compound; symmetry; case; method; computed energy band gap [eV]
trigonal Mg4 S7 Se1 Zn4; P3m1; biaxial ε_∥ = -1.5%, (10-10) plane; DD-RSH-CAM; 3.79
hexagonal hafnium monosulfide; P6_3/mmc; -; LAK; 0.00
tetragonal Co3 Ni2; P4/mmm; biaxial ε_∥ = +0.75%, (110) plane; hybrid DFT (HSE06); 0.00
CsLiIrCl6; P312; -; DFT (PBEsol); 0.00
monoclinic Cd1 Ge1 N1 Sr2; P2_1/m; -; DFT (LDA); 0.00
BaAl2HfO6; P4/mmm; -; evGW0@r2SCAN; 3.80
monoclinic Al1 As6 Ga1 In4; Cm; biaxial ε_∥ = -1.6%, (001) plane; DFT (PBEsol); 0.00
In2Li2SrP2; R-3m; on the lattice of Na2Li2SrP2; rSCAN; 0.00
tetragonal Bi1 Ga1 In6; P4/mmm; biaxial ε_∥ = +1.5%, (100) plane; DFT (PBEsol); 0.00
K2TeBrCl5; I4mm; -1.2% uniaxial strain along [100]; B3PW91; 3.44
rhombohedral Gd6UO12; -; -; HISS; 4.25
Li2MnCl4; I-4; -; PBEsol+DMFT; 5.96